Computed values

formula	symmetry	system	theory	result
ordered ZrSe₁.₅Te₀.₅	Cm, No. 8	two-dimensional crystal, 1 ML	HSE06+D3	mean NN distance 2.715 Å; distance between the outermost atomic planes 3.391 Å; lattice constant a 3.834 Å; unit-cell edge length b 6.632 Å
Zr2TiCu	-	(110) film, about 11 Å thick, with Au for the outermost Cu	GGA-PBEsol	mean NN distance 2.820 Å; distance between the outermost atomic planes 8.861 Å; minimum distance d_min from a substitution site to any atom in the rest of the slab 2.807 Å